DFT results

## 1T-PtSe2 in P-3m1, V_Pt×, Se-rich chemical potentials, 27 atoms per supercell, biaxial ε∥ = -2% in (0001)
PBE+D3(BJ) results
defect formation energy: 1.07 eV

## ordered Hg0.5Zn0.5S in R3m, Zn_Hg×, vs. pure elements, 28 atoms/cell
LDA results
remark: doubtful: it includes the strain energy of another functional's geometry
defect formation energy: -0.91 eV

## NiCo2S4 in I41/amd, Co_i×, vs. pure elements, 28 atoms/cell
LDA results
remark: doubtful: it includes the strain energy of another functional's geometry
defect formation energy: 0.28 eV

## alpha-Mg, N_i×, vs. pure elements, 36 atoms/cell
PBE+D3 results
remark: doubtful: it includes the strain energy of another functional's geometry
defect formation energy: -1.02 eV

## BaTiO3 in Amm2, V_Ti×, biaxially strained by +2.4% in the (001) plane, supercell of 30 atoms, pure-element chemical potentials
MACE-MPA-0 (machine-learned potential) results
defect formation energy: 13.47 eV

## TaSi2 in P3112, V_Si×, Si-rich limit, 27-atom supercell
PET-OMat-S (machine-learned potential) results
defect formation energy: 1.77 eV

## AlB2-type NbB2 in P6/mmm, neutral N interstitial, 24-atom cell, Nb-rich
BLYP results
remark: doubtful: it includes the strain energy of another functional's geometry
defect formation energy: 4.70 eV

## Ge3Si3N8 in R3, neutral Si vacancy, 28-atom cell, from the pure elements
LDA results
remark: doubtful: it includes the strain energy of another functional's geometry
defect formation energy: 10.86 eV

## ZrNbCN in R3m, N_C×, vs. pure elements, 28 atoms/cell
SevenNet-0 (machine-learned potential) results
defect formation energy: -1.22 eV

## W2MoS6, V_W× (site 2 of 2) in a sheet, vs. pure elements, 27 atoms/cell
PBE results
defect formation energy: 6.80 eV

## ordered Sn0.5Ge0.5S0.5Se1.5 in P3m1, S_Sn×, vs. pure elements, 24 atoms/cell
r2SCAN results
remark: doubtful: it includes the strain energy of another functional's geometry
defect formation energy: 2.82 eV

## TaSiC2 in P3m1, C_Si× (site 1 of 2), +1.5% biaxial strain in the (0001) plane of the ordered structure, 32-atom supercell, referenced to the pure elements
PBE results
defect formation energy: 4.97 eV

## Co2NiSi6 in C2/m, V_Ni×, vs. pure elements, 36 atoms/cell
r²SCAN+rVV10 results
remark: doubtful: it includes the strain energy of another functional's geometry
defect formation energy: 2.67 eV

## CrAu7 in Fm-3m, V_Au× (next to 12 Au), Cr-rich limit, 32-atom supercell
MACE-MPA-0 (machine-learned potential) results
defect formation energy: 0.43 eV

## ordered WS0.5Se0.5Te in P3m1, H_i×, vs. pure elements, 24 atoms/cell
rev-vdW-DF2 results
defect formation energy: 0.80 eV

## Ba2CuO2Te in P4/mmm, V_Te×, vs. pure elements, 24 atoms/cell
PBE+D3(BJ) results
remark: doubtful: it includes the strain energy of another functional's geometry
defect formation energy: 1.90 eV